First-principles data

NiAl2Cl8 [C2/c] by r²SCAN+U+rVV10 → shear modulus 7.7 GPa, E-modulus 19.2 GPa, Poisson ratio (ν) 0.25, crystallographic density D_x 2.45 g/cm³, bulk modulus of elasticity 11.4 GPa, universal anisotropic index 2.4
orthorhombic YBi2TaO7 [Imma] by DFT-r2SCAN → shear modulus 75.6 GPa, E-modulus 195 GPa, Poisson ratio (ν) 0.29, crystallographic density D_x 8.43 g/cm³, bulk modulus of elasticity 149 GPa, universal anisotropic index 0.40
orthorhombic SrLaAuSe3 [Cmcm] by r²SCAN+rVV10 → shear modulus 14.4 GPa, E-modulus 39.4 GPa, Poisson ratio (ν) 0.37, crystallographic density D_x 6.82 g/cm³, bulk modulus of elasticity 49.6 GPa, universal anisotropic index 15
orthorhombic Y2HfCo2 [Immm] by DFT-r2SCAN → shear modulus 32.7 GPa, E-modulus 85.9 GPa, Poisson ratio (ν) 0.31, crystallographic density D_x 7.71 g/cm³, bulk modulus of elasticity 76.4 GPa, universal anisotropic index 0.88
Ca2ScVO6 [P21/c] by DFT-r2SCAN → shear modulus 97.6 GPa, E-modulus 247 GPa, Poisson ratio (ν) 0.26, crystallographic density D_x 3.97 g/cm³, bulk modulus of elasticity 175 GPa, universal anisotropic index 0.09
BiInRuO6 [P-31c] by DFT-r2SCAN → shear modulus 63.0 GPa, E-modulus 159 GPa, Poisson ratio (ν) 0.26, crystallographic density D_x 7.48 g/cm³, bulk modulus of elasticity 105 GPa, universal anisotropic index 0.69
tetragonal Ti5NiZn4 [P4/mmm] by DFT-r2SCAN → shear modulus 57.6 GPa, E-modulus 149 GPa, Poisson ratio (ν) 0.29, crystallographic density D_x 6.21 g/cm³, bulk modulus of elasticity 120 GPa, universal anisotropic index 1.9
triclinic NaClO4·2H2O [P-1] by r²SCAN+rVV10 → shear modulus 5.6 GPa, E-modulus 15.3 GPa, Poisson ratio (ν) 0.37, crystallographic density D_x 2.05 g/cm³, bulk modulus of elasticity 17.7 GPa, universal anisotropic index 3.0
monoclinic K3NdAs2S8 [C2/c] by r²SCAN+rVV10 → shear modulus 10.6 GPa, E-modulus 26.8 GPa, Poisson ratio (ν) 0.26, crystallographic density D_x 2.91 g/cm³, bulk modulus of elasticity 17.6 GPa, universal anisotropic index 0.65
cubic Zr4Ir7Si6 [Im-3m] by DFT-r2SCAN → shear modulus 118 GPa, E-modulus 301 GPa, Poisson ratio (ν) 0.28, crystallographic density D_x 11.9 g/cm³, bulk modulus of elasticity 226 GPa, universal anisotropic index 0.13
tetragonal V3PdAu [I4mm] by DFT-r2SCAN → shear modulus 51.0 GPa, E-modulus 138 GPa, Poisson ratio (ν) 0.35, crystallographic density D_x 10.4 g/cm³, bulk modulus of elasticity 155 GPa, universal anisotropic index 1.4
Ba2Ag2Al [C2/c] by DFT-r2SCAN → shear modulus 12.3 GPa, E-modulus 32.4 GPa, Poisson ratio (ν) 0.32, crystallographic density D_x 5.65 g/cm³, bulk modulus of elasticity 28.5 GPa, universal anisotropic index 0.59
orthorhombic magnesium hydroxyfluoride (Mg(OH)F) [Pnma] by DFT-r2SCAN → shear modulus 49.6 GPa, E-modulus 122 GPa, Poisson ratio (ν) 0.23, crystallographic density D_x 2.79 g/cm³, bulk modulus of elasticity 72.7 GPa, universal anisotropic index 0.35; vs experiment: Mg(OH)F (phase not stated): density = 2.743 g/cm³ (X-ray density, X-ray cell volume)
PdZn5 [P-62m] by DFT-r2SCAN → shear modulus 45.8 GPa, E-modulus 122 GPa, Poisson ratio (ν) 0.33, crystallographic density D_x 8.62 g/cm³, bulk modulus of elasticity 117 GPa, universal anisotropic index 0.20
stannite-type Cu2CoSiS4 by DFT-r2SCAN → shear modulus 38.2 GPa, E-modulus 100 GPa, Poisson ratio (ν) 0.31, crystallographic density D_x 4.04 g/cm³, bulk modulus of elasticity 88.4 GPa, universal anisotropic index 0.76; vs experiment: density = 3.9764 g/cm³ (tetragonal, calculated from X-ray cell)
BaCoGe2 [Cmcm] by DFT-r2SCAN → shear modulus 34.2 GPa, E-modulus 85.6 GPa, Poisson ratio (ν) 0.25, crystallographic density D_x 6.32 g/cm³, bulk modulus of elasticity 55.8 GPa, universal anisotropic index 0.57
LaYB12 [P4/mmm] by DFT-r2SCAN → shear modulus 112 GPa, E-modulus 279 GPa, Poisson ratio (ν) 0.24, crystallographic density D_x 4.24 g/cm³, bulk modulus of elasticity 180 GPa, universal anisotropic index 2.2
SmCu3Fe4O12 [Im-3] by r²SCAN+U → shear modulus 104 GPa, E-modulus 268 GPa, Poisson ratio (ν) 0.29, crystallographic density D_x 6.24 g/cm³, bulk modulus of elasticity 210 GPa, universal anisotropic index 0.00
hexagonal Ba2Au2BiSb [P-6m2] by r²SCAN+rVV10 → shear modulus 28.5 GPa, E-modulus 71.7 GPa, Poisson ratio (ν) 0.26, crystallographic density D_x 8.79 g/cm³, bulk modulus of elasticity 46.0 GPa, universal anisotropic index 0.33
tetragonal Y2Ir4CuGa3 [P-4m2] by DFT-r2SCAN → shear modulus 31.7 GPa, E-modulus 89.2 GPa, Poisson ratio (ν) 0.41, crystallographic density D_x 11.5 g/cm³, bulk modulus of elasticity 156 GPa, universal anisotropic index 0.82
cubic CaMgZn4 [F-43m] by DFT-r2SCAN → shear modulus 21.3 GPa, E-modulus 57.2 GPa, Poisson ratio (ν) 0.34, crystallographic density D_x 5.05 g/cm³, bulk modulus of elasticity 61.4 GPa, universal anisotropic index 5.3
rhombohedral InMoF6 [R-3] by r²SCAN+U → shear modulus 21.5 GPa, E-modulus 49.6 GPa, Poisson ratio (ν) 0.16, crystallographic density D_x 4.68 g/cm³, bulk modulus of elasticity 19.5 GPa, universal anisotropic index 5.4
rhombohedral Ca4TiTa3N8 [R-3m] by DFT-r2SCAN → shear modulus 155 GPa, E-modulus 373 GPa, Poisson ratio (ν) 0.20, crystallographic density D_x 7.52 g/cm³, bulk modulus of elasticity 207 GPa, universal anisotropic index 0.05
monoclinic Sb2AsSe2 [C2/m] by r²SCAN+rVV10 → shear modulus 19.5 GPa, E-modulus 48.7 GPa, Poisson ratio (ν) 0.25, crystallographic density D_x 5.95 g/cm³, bulk modulus of elasticity 30.0 GPa, universal anisotropic index 2.5
tetragonal Au2Zn2Sb [I4/mmm] by DFT-r2SCAN → shear modulus 15.8 GPa, E-modulus 45.0 GPa, Poisson ratio (ν) 0.42, crystallographic density D_x 11.4 g/cm³, bulk modulus of elasticity 98.3 GPa, universal anisotropic index 26
hexagonal La6NiAl2 [P-62m] by DFT-r2SCAN → shear modulus 18.4 GPa, E-modulus 47.6 GPa, Poisson ratio (ν) 0.29, crystallographic density D_x 5.94 g/cm³, bulk modulus of elasticity 38.4 GPa, universal anisotropic index 0.21
trigonal CaMgMnF6 [P-31c] by r²SCAN+U → shear modulus 36.7 GPa, E-modulus 96.1 GPa, Poisson ratio (ν) 0.31, crystallographic density D_x 3.38 g/cm³, bulk modulus of elasticity 78.5 GPa, universal anisotropic index 0.77
hafnium indium carbide MAX phase [P63/mmc] by DFT-r2SCAN → shear modulus 101 GPa, E-modulus 244 GPa, Poisson ratio (ν) 0.21, crystallographic density D_x 11.4 g/cm³, bulk modulus of elasticity 139 GPa, universal anisotropic index 0.06; vs experiment: density = 11.57 g/cm³ (theoretical density from lattice parameters)
hexagonal SrNi2Ir3 [P6/mmm] by DFT-r2SCAN → shear modulus 86.5 GPa, E-modulus 226 GPa, Poisson ratio (ν) 0.31, crystallographic density D_x 13.4 g/cm³, bulk modulus of elasticity 195 GPa, universal anisotropic index 0.06
orthorhombic CaZnF4 [Cmc21] by DFT-r2SCAN → shear modulus 24.3 GPa, E-modulus 65.9 GPa, Poisson ratio (ν) 0.35, crystallographic density D_x 3.93 g/cm³, bulk modulus of elasticity 72.4 GPa, universal anisotropic index 1.6
orthorhombic strontium pyrotantalate (Sr2Ta2O7) [Cmc21] by DFT-r2SCAN → shear modulus 74.9 GPa, E-modulus 187 GPa, Poisson ratio (ν) 0.25, crystallographic density D_x 7.00 g/cm³, bulk modulus of elasticity 114 GPa, universal anisotropic index 0.88
monoclinic Mg8Ga2Ge [C2/m] by DFT-r2SCAN → shear modulus 20.1 GPa, E-modulus 52.7 GPa, Poisson ratio (ν) 0.31, crystallographic density D_x 2.94 g/cm³, bulk modulus of elasticity 44.7 GPa, universal anisotropic index 2.8